With RPBE, we obtain for CsPd₁₄AgBS₂ (space group P1) (remark: on (001)) a RPBE potential of zero charge U_PZC of -1.78 V and a double-layer capacitance (RPBE) of 10.4 μF/cm².
Calculations on Pt2In3 (space group P-3m1) (face: (1 1 0)) with RPBE (remark: on (11−20)) yield a RPBE potential of zero charge U_PZC of -0.54 V and a double-layer capacitance (RPBE) of 17.4 μF/cm².
With RPBE, we obtain for Nb₃SeS₄ (space group P6̄m2) (remark: on (0001)) a RPBE potential of zero charge U_PZC of 1.09 V and a double-layer capacitance (RPBE) of 10.8 μF/cm².
With RPBE, we obtain for Co₉Ge (space group P2₁/m) (remark: on (001)) a RPBE potential of zero charge U_PZC of -0.45 V and a double-layer capacitance (RPBE) of 16.8 μF/cm².
With RPBE, we obtain for Zn₂ScTe₄ (space group R3̄m) (remark: on (0001)) a RPBE potential of zero charge U_PZC of 1.08 V and a double-layer capacitance (RPBE) of 13.5 μF/cm².